DFT results

1. Ag3Ru4 (R-3m): TM N(E) within ~0.2 eV of E_F 0.990 states/eV per atom
2. ZrTe3Se (Ama2): MS2 N(E) within ~0.2 eV of E_F 0.201 states/eV per atom
3. Rh4CuAl3 (R-3m): SG4 N(E) within ~0.2 eV of E_F 0.373 states/eV per atom
4. A15 Nb3Al (Pm-3n), -1% uniaxial strain along [001]: HSE06 N(E) within ~0.2 eV of E_F 1.083 states/eV per atom, E_strained − E_unstrained -1.873 meV per atom, longitudinal stress in uniaxial tension (+) or compression (−) 0.500 GPa
5. V5MnFe4 (P4/mmm): r2SCAN (remark: doubtful) N(E) within ~0.2 eV of E_F 0.690 states/eV per atom, spin polarization near E_F 29.44 %, highest spin magnetic moment among all atomic sites 2.904 μ_B, atomic orbital magnetic moment (most magnetic element) 0.043 μ_B
6. Mg2Sc2Pt3 (R-3m): TPSS N(E) within ~0.2 eV of E_F 0.542 states/eV per atom
7. NbCo4Pt (F-43m), -1.5% biaxial strain parallel to (001): GAM N(E) within ~0.2 eV of E_F 1.503 states/eV per atom, spin polarization near E_F -69.03 %, highest spin magnetic moment among all atomic sites 1.622 μ_B
8. IrRhNi2Al4 (R-3m): AM05 N(E) within ~0.2 eV of E_F 0.560 states/eV per atom